Simulation summary

| Crystal | Space group | System | Functional | Remark | Result |
|---|---|---|---|---|---|
| tetragonal Pt3Fe2Mo | #123 | -1.6% (001) biaxial strain | DFT (r2SCAN) | - | average DOS within approximately ±0.2 eV of the Fermi level 0.523 states/eV per atom; spin polarization around the Fermi energy -30.74 %; maximum spin magnetic moment on a single atom 3.333 μ_B |
| hexagonal Sn2InAg9 | #187 | - | PET-OMat-S (machine-learned potential) | - | volume per atom 19.8 Å^3/atom |
| rhombohedral Hf2Zr2C3N | #166 | - | MN12-SX | - | calculated band gap 0.00 eV |
| hexagonal Au3Fe2Ge | #194 | - | DFT-LDA | - | average DOS within approximately ±0.4 eV of the Fermi level 0.789 states/eV per atom; spin polarization around the Fermi energy -60.15 %; maximum spin magnetic moment on a single atom 3.084 μ_B |
| monoclinic Ni2CoFeB4 | #6 | - | MACE-MPA-0 (machine-learned potential) | - | bulk modulus B 259 GPa |
| orthorhombic ordered Mg0.5Zn0.5LaIn | #71 | - | hybrid DFT (HSE06) | - | calculated band gap 0.00 eV |
| yttrium ruthenate pyrochlore | - | - | DFT (PBEsol) | - | net magnetization 0.07 μB/atom |
| Mg6SnSiO2 | P4/mmm | - | SevenNet-l3i5 (machine-learned potential) | without LO-TO splitting | highest phonon wavenumber at q = 0 (without LO–TO splitting) 464 1/cm |